Within PBE+D3, a neutral bismuth-on-potassium antisite defect in α-NaFeO2-type potassium bismuth sulfide (28-atom cell, μ_i = μ_i(pure element)) (remark: doubtful: it includes the strain energy of another functional's geometry) is found to have a formation energy E_f of 3.17 eV.